First-principles data

Within r²SCAN, hexagonal Zr₉W₄B (space group P6₃/mmc) is found to have a field gradient Vzz (B) of -0.80 ×10²¹ V/m², a field gradient's asymmetry (B) of 0.00, a quadrupole coupling size (B) of 0.781 MHz and a highest NQR line (B) of 0.390 MHz.
monoclinic In₃Ga₂Bi₄ (space group C2/m) was studied in r²SCAN+rVV10, where its field gradient Vzz (Ga) equals -1.09 ×10²¹ V/m², its field gradient's asymmetry (Ga) equals 0.30, its quadrupole coupling size (Ga) equals 4.51 MHz and its highest NQR line (Ga) equals 2.29 MHz.
monoclinic MgSb₂S₄ (space group C2/m) was studied in r²SCAN+rVV10, where its field gradient Vzz (Mg) equals 0.26 ×10²¹ V/m², its field gradient's asymmetry (Mg) equals 0.76, its quadrupole coupling size (Mg) equals 1.24 MHz, its highest NQR line (Mg) equals 0.342 MHz, its field gradient Vzz (Sb) equals -23.1 ×10²¹ V/m² and its field gradient's asymmetry (Sb) equals 0.11.
Within r²SCAN, orthorhombic Li₅AsS₄Br₂ (space group Amm2) is found to have a field gradient Vzz (As) of -0.22 ×10²¹ V/m², a field gradient's asymmetry (As) of 0.16, a quadrupole coupling size (As) of 1.64 MHz, a highest NQR line (As) of 0.826 MHz, a field gradient Vzz (Br) of 5.09 ×10²¹ V/m² and a field gradient's asymmetry (Br) of 0.75.
Within r²SCAN, hexagonal Zr₂Ir₃Ga (space group P6₃/mmc) is found to have a field gradient Vzz (Zr) of 1.39 ×10²¹ V/m², a field gradient's asymmetry (Zr) of 0.00, a quadrupole coupling size (Zr) of 5.92 MHz, a highest NQR line (Zr) of 1.78 MHz, a field gradient Vzz (Ga) of -7.42 ×10²¹ V/m² and a field gradient's asymmetry (Ga) of 0.00.
Within r²SCAN+rVV10, K2Cu2ZrTe4 (space group C222) is found to have a field gradient Vzz (K) of -0.36 ×10²¹ V/m², a field gradient's asymmetry (K) of 0.16, a quadrupole coupling size (K) of 0.529 MHz, a highest NQR line (K) of 0.266 MHz, a field gradient Vzz (Zr) of 2.91 ×10²¹ V/m² and a field gradient's asymmetry (Zr) of 0.02.
Sr5CaAg6 (space group Immm) was studied in r²SCAN, where its field gradient Vzz (Ca) equals 0.33 ×10²¹ V/m², its field gradient's asymmetry (Ca) equals 0.14, its quadrupole coupling size (Ca) equals 0.322 MHz and its highest NQR line (Ca) equals 0.069 MHz.
Within r²SCAN+rVV10, hexagonal Mg(SH)I (space group P6₃mc) is found to have a field gradient Vzz (Mg) of 0.51 ×10²¹ V/m², a field gradient's asymmetry (Mg) of 0.00, a quadrupole coupling size (Mg) of 2.46 MHz, a highest NQR line (Mg) of 0.738 MHz, a field gradient Vzz (H) of 2.13 ×10²¹ V/m² and a field gradient's asymmetry (H) of 0.00.
triclinic RbCuI₂Cl₆ (space group P1̄) was studied in r²SCAN+rVV10, where its field gradient Vzz (Rb) equals 2.47 ×10²¹ V/m², its field gradient's asymmetry (Rb) equals 0.45, its quadrupole coupling size (Rb) equals 7.98 MHz, its highest NQR line (Rb) equals 4.13 MHz, its field gradient Vzz (Cu) equals -13.5 ×10²¹ V/m² and its field gradient's asymmetry (Cu) equals 0.23.
Eu5Rh2 (space group C2/c) was studied in r²SCAN, where its field gradient Vzz (Rh) equals 3.26 ×10²¹ V/m² and its field gradient's asymmetry (Rh) equals 0.67.
monoclinic Cu₂C₂N₃H₂Br₂ (space group C2/c) was studied in r²SCAN, where its field gradient Vzz (Br) equals 19.4 ×10²¹ V/m², its field gradient's asymmetry (Br) equals 0.50, its quadrupole coupling size (Br) equals 145 MHz and its highest NQR line (Br) equals 75.3 MHz.
tetragonal Y₂Ni₄InGa₃ (space group P4̄m2) was studied in r²SCAN, where its field gradient Vzz (Y) equals 3.72 ×10²¹ V/m², its field gradient's asymmetry (Y) equals 0.12, its field gradient Vzz (In) equals -7.59 ×10²¹ V/m², its field gradient's asymmetry (In) equals 0.00, its quadrupole coupling size (In) equals 142 MHz and its highest NQR line (In) equals 23.6 MHz.